DFT results

Q: What does ωB97M-V//ωB97X-D3(BJ) (ωB97X-V for some structures) give for the gas-phase reaction Ru(C6H6) + C6H5OH → RuH(OC6H5)(C6H6) (second reactant: a molecular model of a phenolic hydroxyl; surface modeled: an oxidised carbon mask, or a resist) (remark: another of the model's groups binds in the highest saddle, which may lie too low)?
A: The Eckart κ(T) at T = 100 °C for the highest TS of the reaction on the singlet surface is 1, the Eckart κ(T) at T = 200 °C for the highest TS of the reaction on the singlet surface is 1, the Eckart κ(T) at T = 300 °C for the highest TS of the reaction on the singlet surface is 1 and the Eckart κ(T) at T = 400 °C for the highest TS of the reaction on the singlet surface is 1.

Task: estimate the ωB97M-V//ωB97X-D3(BJ) result for the gas-phase silylation reaction NbI5 + SiH4 → Nb(SiH3)I4 + HI.
Answer: Eckart tunneling correction factor for the highest transition state at 100 °C 1, Eckart tunneling correction factor for the highest transition state at 200 °C 1, Eckart tunneling correction factor for the highest transition state at 300 °C 1 and Eckart tunneling correction factor for the highest transition state at 400 °C 1

Task: estimate the ωB97M-V//ωB97X-D3(BJ) result for the gas-phase ligand exchange Ru(CH3)Cp(CO)2 + AlH3 → RuHCp(CO)2 + AlH2(CH3).
Answer: Eckart tunneling correction factor for the highest transition state at 100 °C 1.2, Eckart tunneling correction factor for the highest transition state at 200 °C 1.1, Eckart tunneling correction factor for the highest transition state at 300 °C 1.1 and Eckart tunneling correction factor for the highest transition state at 400 °C 1

Q: What does ωB97M-V//ωB97X-D3(BJ) give for the gas-phase protolysis TiI4 + CH3OH → Ti(CH3O)I3 + HI?
A: The Eckart tunneling correction factor for the highest transition state at 100 °C is 1.8, the Eckart tunneling correction factor for the highest transition state at 200 °C is 1.4, the Eckart tunneling correction factor for the highest transition state at 300 °C is 1.3 and the Eckart tunneling correction factor for the highest transition state at 400 °C is 1.2.

Q: What does ωB97M-V//ωB97X-D3(BJ) give for the gas-phase abstraction GeCl2 + H → GeCl + HCl?
A: The Eckart tunneling correction factor for the highest transition state at 100 °C is 1, the Eckart tunneling correction factor for the highest transition state at 200 °C is 1, the Eckart tunneling correction factor for the highest transition state at 300 °C is 1 and the Eckart tunneling correction factor for the highest transition state at 400 °C is 1.

Task: estimate the ωB97M-V//ωB97X-D3(BJ) result for the gas-phase oxidative addition NbCp(CO)3 + Si2H6 → Nb(SiH3)2Cp(CO)3.
Answer: Eckart tunneling correction factor for the highest transition state at 100 °C 1, Eckart tunneling correction factor for the highest transition state at 200 °C 1, Eckart tunneling correction factor for the highest transition state at 300 °C 1 and Eckart tunneling correction factor for the highest transition state at 400 °C 1

Task: estimate the ωB97M-V//ωB97X-D3(BJ) result for Cl + In(CH3)3 → HCl + In(CH2)(CH3)2 (abstraction, gas phase).
Answer: Eckart tunneling correction factor for the highest transition state at 100 °C 1, Eckart tunneling correction factor for the highest transition state at 200 °C 1, Eckart tunneling correction factor for the highest transition state at 300 °C 1 and Eckart tunneling correction factor for the highest transition state at 400 °C 1

Q: What does ωB97M-V//ωB97X-D3(BJ) give for the gas-phase ligand exchange SiH3N(CH3)2 + AlCl3 → SiH2ClN(CH3)2 + AlHCl2?
A: The Eckart tunneling correction factor for the highest transition state at 100 °C is 1, the Eckart tunneling correction factor for the highest transition state at 200 °C is 1, the Eckart tunneling correction factor for the highest transition state at 300 °C is 1 and the Eckart tunneling correction factor for the highest transition state at 400 °C is 1.

Q: What does ωB97M-V//ωB97X-D3(BJ) give for the gas-phase protolysis TiCpCl3 + CH3OH → Ti(CH3O)CpCl2 + HCl?
A: The Eckart tunneling correction factor for the highest transition state at 100 °C is 1.1, the Eckart tunneling correction factor for the highest transition state at 200 °C is 1, the Eckart tunneling correction factor for the highest transition state at 300 °C is 1 and the Eckart tunneling correction factor for the highest transition state at 400 °C is 1.

Q: What does ωB97M-V//ωB97X-D3(BJ) give for H + Pt(CH3)2(CO)2 → H2 + Pt(CH2)(CH3)(CO)2 (abstraction, gas phase)?
A: The Eckart tunneling correction factor for the highest transition state at 100 °C is 4.7, the Eckart tunneling correction factor for the highest transition state at 200 °C is 2.6, the Eckart tunneling correction factor for the highest transition state at 300 °C is 1.9 and the Eckart tunneling correction factor for the highest transition state at 400 °C is 1.6.

Task: estimate the ωB97M-V//ωB97X-D3(BJ) result for the gas-phase reaction Si(CH3)2(N(CH3)2)2 + SiH3OH → Si(CH3)2(OSiH3)(N(CH3)2) + HN(CH3)2 (second reactant: a molecular model of a lone silanol, in its smallest model; surface modeled: silica).
Answer: Eckart tunneling correction factor for the highest transition state at 100 °C 1, Eckart tunneling correction factor for the highest transition state at 200 °C 1, Eckart tunneling correction factor for the highest transition state at 300 °C 1 and Eckart tunneling correction factor for the highest transition state at 400 °C 1

Task: estimate the ωB97M-V//ωB97X-D3(BJ) result for the gas-phase oxidative addition Pt(PF3)3 + HCl → PtHCl(PF3)3.
Answer: Eckart tunneling correction factor for the highest transition state at 100 °C 1.6, Eckart tunneling correction factor for the highest transition state at 200 °C 1.3, Eckart tunneling correction factor for the highest transition state at 300 °C 1.2 and Eckart tunneling correction factor for the highest transition state at 400 °C 1.2